First-principles data

[r2SCAN meta-GGA] Co5MoSi4 (P4/mmm, #123) (remark: doubtful): volume per atom = 10.9 Å³/atom
[DFT-LDA] ScInBiO2 (I4mm, #107): volume per atom = 17.4 Å³/atom
[MACE-MPA-0+D3(BJ) (machine-learned potential)] Ga12Sn3Sb6TeS2 (Fmm2, #42): volume per atom = 27.5 Å³/atom
[rev-vdW-DF2] Sr2TeS (P4/mmm, #123): volume per atom = 32.7 Å³/atom